Within scalar-relativistic r2SCAN, an isolated pair of neutral Xe and Re atoms (lowest electronic state found, classical scattering by the repulsive part of the potential, by centre-of-mass energy) (remark: not checked against measurements) is found to have a momentum-transport cross section for collisions at 100 eV of 5.92 Å², a momentum-transport cross section for collisions at 300 eV of 3.82 Å², a momentum-transport cross section for collisions at 1000 eV of 2.18 Å² and a momentum-transport cross section for collisions at 3000 eV of 1.23 Å². Within scalar-relativistic ωB97M-V, a pair of neutral Mo and Hf atoms in vacuum (lowest electronic state found, classical scattering by the repulsive part of the potential, by centre-of-mass energy) (remark: not checked against measurements) is found to have a momentum-transport cross section for collisions at 100 eV of 4.64 Å², a momentum-transport cross section for collisions at 300 eV of 3.14 Å², a momentum-transport cross section for collisions at 1000 eV of 1.87 Å² and a momentum-transport cross section for collisions at 3000 eV of 1.05 Å². a pair of neutral B and Os atoms in vacuum (lowest electronic state found, classical scattering by the repulsive part of the potential, by centre-of-mass energy) was studied in scalar-relativistic ωB97M-V (remark: not checked against measurements), where its momentum-transport cross section for collisions at 100 eV equals 2.50 Å², its momentum-transport cross section for collisions at 300 eV equals 1.48 Å², its momentum-transport cross section for collisions at 1000 eV equals 0.721 Å² and its momentum-transport cross section for collisions at 3000 eV equals 0.330 Å². Within scalar-relativistic MP2, a pair of neutral Co and Cd atoms in vacuum (lowest electronic state found, classical scattering by the repulsive part of the potential, by centre-of-mass energy) (remark: not checked against measurements; less sure, as one determinant describes the pair poorly) is found to have a momentum-transport cross section for collisions at 100 eV of 4.31 Å² and a momentum-transport cross section for collisions at 300 eV of 2.65 Å².